Computed values

According to r2SCAN+D3(BJ), an As(Te) center (site 1 of 3) in MgTe (R3m) (1 in every 21 substituted) has a total spin magnetic moment of the cell of 1 Bohr magnetons and a largest atomic spin magnetic moment of 0.406 Bohr magnetons.
According to rVV10, an As(Se) center (site 2 of 2) in W3Se2Te4 (P3m1) (1 in every 8 substituted) (remark: doubtful) has a total spin magnetic moment of the cell of 0.329 Bohr magnetons and a largest atomic spin magnetic moment of 0.048 Bohr magnetons.
According to r2SCAN, Cu substituting for Si in C40 CrSi2 (P6222) (1 in 18) has a total spin magnetic moment of the cell of 3.005 Bohr magnetons and a largest atomic spin magnetic moment of 0.623 Bohr magnetons.
According to PBEsol+SOC, a Cl(O) center in Ru2SrO6 (P-31m) (1 in every 18 substituted) has a total spin magnetic moment of the cell of 1.016 Bohr magnetons, a largest atomic spin magnetic moment of 0.571 Bohr magnetons and a largest orbital moment magnitude on any atom of 0.010 Bohr magnetons.
According to r2SCAN+rVV10, a Pt(Al) center (site 4 of 4) in kyanite (Al2SiO5) (P-1) (1 in every 8 substituted) has a total spin magnetic moment of the cell of 1 Bohr magnetons and a largest atomic spin magnetic moment of 0.577 Bohr magnetons.
According to rVV10, a Mn(Ge) center in GeAs2Te4 (R-3m) (1 in every 4 substituted) has a total spin magnetic moment of the cell of 5 Bohr magnetons and a largest atomic spin magnetic moment of 4.179 Bohr magnetons.
At the mTASK level, a Re(Zn) center (site 2 of 2) in alpha-V2Zn3O8 (1 in every 6 substituted) shows a total spin magnetic moment of the cell of 5 Bohr magnetons and a largest atomic spin magnetic moment of 2.632 Bohr magnetons.
According to PBEsol, a Ta(V) center in VMg3O4 (Cmmm) (1 in every 4 substituted) has a total spin magnetic moment of the cell of 0.042 Bohr magnetons and a largest atomic spin magnetic moment of 2.120 Bohr magnetons.
According to PBEsol, a v(S)^0 center (next to 6 Sr) in Sr2RaS3 (P-3m1) (24-atom simulation cell) (remark: doubtful) has a total spin magnetic moment of the cell of 0.330 Bohr magnetons and a largest atomic spin magnetic moment of 0.007 Bohr magnetons.
At the PBEsol level, a Mn(Ni) center in NiBa3O4 (R-3c) (1 in every 4 substituted) (remark: doubtful: the moment doesn't fit the electron count, so bands are partly filled on this k-mesh) shows a total spin magnetic moment of the cell of 10.88 Bohr magnetons and a largest atomic spin magnetic moment of 3.509 Bohr magnetons.
At the r2SCAN level, a Ge(Zn) center in chalcopyrite ZnSiAs2 (doped with 6.25% germanium) shows a total spin magnetic moment of the cell of 0.000 Bohr magnetons and a largest atomic spin magnetic moment of 0.000 Bohr magnetons.
At the PBEsol level, a Sc(Sr) center in monazite-type SrSeO4 (1 in every 4 substituted) shows a total spin magnetic moment of the cell of 1 Bohr magnetons and a largest atomic spin magnetic moment of 0.299 Bohr magnetons.
At the r2SCAN level, a v(S)^0 center (next to 1 Ag and 3 Cr) in TaCr3Ag2S8 (R-3m) (28-atom simulation cell) shows a total spin magnetic moment of the cell of 18 Bohr magnetons and a largest atomic spin magnetic moment of 2.938 Bohr magnetons.
According to optPBE-vdW, a Pb(Sc) center in a sheet of ScPS4 (1 in every 6 substituted) has a total spin magnetic moment of the cell of 1 Bohr magnetons and a largest atomic spin magnetic moment of 0.130 Bohr magnetons.
At the PBEsol level, a Re(Sb) center (next to 6 Se) in Sb2Se2Te (R3m) (doped with 12.5% rhenium) shows a total spin magnetic moment of the cell of 0.000 Bohr magnetons and a largest atomic spin magnetic moment of 0.000 Bohr magnetons.
At the PBEsol level, a v(Ca)^0 center (site 2 of 2) in CaF2 (P-62m) (27-atom simulation cell) shows a total spin magnetic moment of the cell of 2 Bohr magnetons and a largest atomic spin magnetic moment of 0.239 Bohr magnetons.
According to PBEsol, a Nb(As) center (3-fold site) in As2Se3 (C2/m) (1 in every 12 substituted) (remark: doubtful) has a total spin magnetic moment of the cell of 0.500 Bohr magnetons and a largest atomic spin magnetic moment of 0.554 Bohr magnetons.
At the HSE12 level, a Co(Rh)^0 center in Co3Rh3MoTa (P-6m2) (24-atom simulation cell) (remark: doubtful) shows a total spin magnetic moment of the cell of 16.76 Bohr magnetons.
At the TASK level, a W(Zn) center in wurtzite ZnSe (P63mc) (1 in every 18 substituted) shows a total spin magnetic moment of the cell of 4 Bohr magnetons and a largest atomic spin magnetic moment of 2.822 Bohr magnetons.
According to r2SCAN+D3(BJ)-ATM, a neutral Zn vacancy (site 3 of 4) in CdZnO2 (Cm) (32-atom cell) (remark: doubtful: the moment doesn't fit the electron count, so bands are partly filled on this k-mesh) has a total spin magnetic moment of the cell of 1.866 Bohr magnetons and a largest atomic spin magnetic moment of 0.407 Bohr magnetons.
According to r2SCAN, a Rb(Sr) center in Ca3SrO4 (Pm-3m) (1 in every 8 substituted) has a total spin magnetic moment of the cell of 1 Bohr magnetons and a largest atomic spin magnetic moment of 0.161 Bohr magnetons.
At the PBEsol level, an Au(Mg) center (site 2 of 5) in MnMg15 (P-6m2) (1 in every 30 substituted) (remark: doubtful) shows a total spin magnetic moment of the cell of 6.944 Bohr magnetons.
According to r2SCAN, a neutral Ga vacancy (site 3 of 3) in Ga6PAs5 (P31m) (36-atom cell) (remark: doubtful) has a total spin magnetic moment of the cell of 0.250 Bohr magnetons and a largest atomic spin magnetic moment of 0.051 Bohr magnetons.
At the PBEsol level, a v(P)^0 center (site 2 of 2) in Al5P3As2 (C2) (30-atom simulation cell) shows a total spin magnetic moment of the cell of 1 Bohr magnetons and a largest atomic spin magnetic moment of 0.062 Bohr magnetons.
According to PBEsol, La substituting for Sr in BaSr2O (Fd-3m) (1 in 16) (remark: doubtful: the moment doesn't fit the electron count, so bands are partly filled on this k-mesh) has a total spin magnetic moment of the cell of 0.618 Bohr magnetons and a largest atomic spin magnetic moment of 0.040 Bohr magnetons.
According to vdW-DF-cx, a N(S) center (next to 2 Mo and 1 W) in a sheet of MoWS2Se2 (1 in every 12 substituted) has a total spin magnetic moment of the cell of 0.998 Bohr magnetons and a largest atomic spin magnetic moment of 0.225 Bohr magnetons.
At the PBEsol level, a v(Mn)^0 center (8-fold site) in FeMnSi (P3m1) (36-atom simulation cell) (remark: not the ground state; doubtful: the moment doesn't fit the electron count, so bands are partly filled on this k-mesh) shows a total spin magnetic moment of the cell of 12.05 Bohr magnetons and a largest atomic spin magnetic moment of 2.208 Bohr magnetons.
At the HSE06 level, a v(N)^0 center in ZnLi4N2 (R-3m) (28-atom simulation cell) (remark: doubtful) shows a total spin magnetic moment of the cell of 0.250 Bohr magnetons and a largest atomic spin magnetic moment of 0.011 Bohr magnetons.
At the HSE06 level, a B(N) center (next to 3 Ta and 3 V) in VNbTa2N4 (P-6m2) (1 in every 16 substituted) (remark: doubtful) shows a total spin magnetic moment of the cell of 0.500 Bohr magnetons and a largest atomic spin magnetic moment of 1.250 Bohr magnetons.
At the r2SCAN+rVV10 level, Pd substituting for Pb in rock-salt PbSe (Fm-3m) (1 in 16) shows a total spin magnetic moment of the cell of 2 Bohr magnetons and a largest atomic spin magnetic moment of 0.913 Bohr magnetons.
At the PBEsol level, a Zr(Bi) center in mullite-type Al4Bi2O9 (1 in every 4 substituted) (remark: doubtful: the cell isn't fully relaxed) shows a total spin magnetic moment of the cell of 0.582 Bohr magnetons and a largest atomic spin magnetic moment of 0.108 Bohr magnetons.
At the HSE06+D3(BJ) level, a Ga(Zn) center (site 1 of 2) in In2Zn2S5 (R3m) (1 in every 8 substituted) (remark: doubtful) shows a total spin magnetic moment of the cell of 0.000 Bohr magnetons and a largest atomic spin magnetic moment of 0.000 Bohr magnetons.